First-principles data

| crystal | space group | functional | σSH (HSE06) [ħ/e S/cm] | σSH (HSE06, spin ∥ spin current) [ħ/e S/cm] |
|---|---|---|---|---|
| hexagonal W5N6 | P6_3/mcm | HSE06, intrinsic part, bands filled at 300 K | -59 | 83 |